First-principles data

## Rb2NaMnH6 in P-3m1, (11-20) surface, 5.9 Å film
HISS results
electron affinity: 1.30 eV

## Zr2TiSiO8 in Pm
MS2 results
remark: doubtful: it includes the strain energy of another functional's geometry
energy of mixing from ZrTiO4 and ZrSiO4 in the Pmn21 structure: 1.756 meV/atom

## CrRu3 in Pmmn, (100) facet, 8.4 Å film
DFT-HSE06 results
work function: 4.62 eV

## FeCo4Pt in P6/mmm
BEEF-vdW results
density of states within about 0.2 eV of the Fermi level: 0.813 states/eV per atom
spin polarisation near the Fermi level: -69.25 %
largest spin moment on one atom: 2.663 μB

## Au4Sn2Sb in P2_1/m, Ag replacing Au (Ag_Au) (7-fold site), 1 in 16
r2SCAN+SOC results
density of states within about 0.4 eV of the Fermi level: 0.403 states/eV per atom

## scheelite-type RbO4I, (100) facet, 9.0 Å film
DFT-HSE06 results
mean distance to the nearest neighbour: 1.931 Å
distance between the film's outermost nuclei: 8.584 Å
shortest distance between two atoms: 1.745 Å

## ordered Sn0.0625Ge0.75Si0.1875 in P3m1
HSEsol results
calculated gap between filled and empty levels: 0.199 eV

## SnBi2PbO6 in R3
DFT-r2SCAN results
hole mass (harmonic mean over directions): 2.922 m_e